Simulation summary

According to optB86b-vdW, F47 H1 Sb16 (space group Cm) (non-spin-polarized) has a volume of 16.0 Å3/atom.
At the r²SCAN level, Al1 Ca1 Nd1 O4 (space group I4mm) shows a volume of 11.7 Å3/atom.